{"formula": "a single Pd adatom at a B step (with a triangular microfacet) of Rh(111)", "xc": "transition-state theory on PBEsol", "remark": "the same calculation in r2SCAN+rVV10 missed its lab check on barriers; the prefactor is assumed, and may be tenfold off", "exchange-mediated step-descent rate per path, 25 °C [s⁻¹]": 13, "exchange-mediated step-descent rate per path, 100 °C [s⁻¹]": 2300, "exchange-mediated step-descent rate per path, 250 °C [s⁻¹]": 800000, "exchange-mediated step-descent rate per path, 400 °C [s⁻¹]": 2e+07}